First-principles data

Calculations on the reaction CH3NH* → CH2NH* + H* on Ru(10-11) with rev-vdW-DF2 yield a C-H bond length in the transition state (breaking bond) of 1.44 Å, an abs(ν<sub>imag</sub>) at the TS, rigid slab of 910 cm-1, a total net Bader charge of the adsorbed species in the TS geometry of -0.39 e and a ΔZPE‡ (forward) of -0.16 eV.